[rev-vdW-DF2] O3 adsorbed on Rh(111) precovered with 1.9 (Cp) per nm², 1.57 nm² cell (remark: this method missed its lab check on clean surfaces; includes a transfer of charge that depends on the cell, and is probably overstated; an adsorbed state may be short-lived; only a state on top of the layer, and a chemisorbed one may have been missed; it may split as it lands): E_ads (negative if bound) = -0.91 eV
[optB88-vdW//rev-vdW-DF2] HCOOH adsorbed on Ir(211) precovered with 9.1 CO per nm², 1.09 nm² cell (remark: the same calculation in rev-vdW-DF2 missed its lab check on clean surfaces): E_ads (negative if bound) = -0.68 eV, E_ads − E_ads(clean surface), positive if weaker = 0.44 eV